Computed values

[DFT (PBEsol)] silicon-doped wurtzite Al0.75Sc0.25N (6.25% of the cation sites) with 2.08% compensating cation vacancies, cell and ions relaxed to zero stress, one Al32Sc12Si3N48 SQS cell, single ferroelectric domain (remark: not checked against measurements): elastic modulus C11 = 304 GPa, elastic modulus C12 = 141 GPa, elastic modulus C13 = 117 GPa, elastic modulus C33 = 216 GPa, elastic modulus C44 = 93 GPa